First-principles data

Within LDA, the (11-20) facet of Mg2CdZnO4 (P3m1) (5.0 Å film) is found to have a VBM depth below vacuum of 5.74 eV.